First-principles data

At the rev-vdW-DF2 level, the band of the free O-H stretch of weakly hydrogen-bonded OH2 bonded to Y (one mode per cell) at the reacting site after the step Y-O-H* + HfCl4 → Y-O-HfCl3* + HCl (earlier: YCp3 binds at O-H and loses Cp as CpH, then H2O replaces the grafted group's Cp with OH, releasing CpH (twice)) on alpha-cristobalite SiO2 (101) surface carrying 4.9 × 10¹⁴ single silanols/cm² (1.6 nm² cell) (remark: one OH had gained or lost an atom beforehand, which the equation doesn't show; the product may have lower forms) shows a mean length of the stretching bonds of 0.976 Å.
According to r2SCAN+rVV10, the band of the C-H stretch of CH3 bonded to N (the lower in wavenumber of 2 such; one mode per cell) at the reacting site after the step HfCp(NMe2)3 → Hf(C5H5)(NMe2)2* + NMe2* on clean silicon (100) surface with p(2×2) dimer buckling (1.2 nm² cell) (remark: the product may have lower forms) has a mean length of the stretching bonds of 1.104 Å and a Cartesian force constant between the bond's two atoms (along the bond) of 26.6 eV/Å².
According to rev-vdW-DF2, the band of the Si-N stretch of NH2 bonded to Si (the lower in wavenumber of 2 such; 2 modes per cell) at the reacting site after the step N-H* + SiMe3(NMe2) → N-SiMe3* + HNMe2 on amorphous Si3N4 surface terminated with 4.3 NH2 and 4.3 NH groups per nm² (1.2 nm² cell) (remark: one small patch, and a learned potential made the glass; the product may have lower forms) has a mean length of the stretching bonds of 1.752 Å.
According to rev-vdW-DF2, the band of the Ga-O stretch of O bonded to Ga and Si (mixed with the Si-O stretch of O bonded to Ga and Si; one mode per cell) at the reacting site before the step O-SiH3* + H2O → O-SiH2(OH)* + H2 (earlier: SiH3(NiPr2) binds at O-H and loses NiPr2 as HNiPr2) on amorphous InGaZnO4 surface model (OH coverage = 6.9 nm⁻²) (1.2 nm² cell) (remark: one small patch, and a learned potential made the glass) has a mean length of the stretching bonds of 1.806 Å.
At the r2SCAN+rVV10 level, the band of the antisymmetric Hf-O stretch of OH bonded to Hf (the lower in wavenumber of 2 such; one mode per cell) at the reacting site before the step O-H* + O-Hf(OH)3* → (O)2Hf(OH)2* + H2O (earlier: HfCl4 binds at O-H and loses Cl as HCl, then H2O replaces the grafted group's Cl with OH, releasing HCl (three times)) on hydroxylated α-Al2O3(0001) surface with 15.3 bridging OH groups per nm² (1.4 nm² cell) shows a mean length of the stretching bonds of 2.020 Å and a Cartesian force constant between the bond's two atoms (along the bond) of 14.1 eV/Å².
At the r2SCAN+rVV10 level, the band of the antisymmetric C-H stretch of CH3 bonded to Mo and Si (2 modes per cell) at the reacting site after the step SiMe3(NMe2) → SiMe3* + NMe2* on clean Mo(110) (1.1 nm² cell) (remark: the product may have lower forms) shows a mean length of the stretching bonds of 1.094 Å and a Cartesian force constant between the bond's two atoms (along the bond) of 30.2 eV/Å².